Calculations on the O(N)-V(N) associate in BN (space group F4̄3m) (charge +1, spin 1/2, about Cs symmetry, nucleus: B with 4 N at 1.54 to 1.57 Å, 2.3 Å from the atom with the most spin, mean of 2 alike) with HSE06 (remark: this charge is never the stable one) yield a ¹¹B quadrupolar coupling constant CQ of 0.21 MHz, a η of 0.73, a site spin magnetisation (Voronoi-cell integration) of 0.011 electrons, a s-projected spin magnetization within the atom's PAW sphere of 0.003 electrons and an integrated p spin density inside the atomic PAW sphere of 0.002 electrons.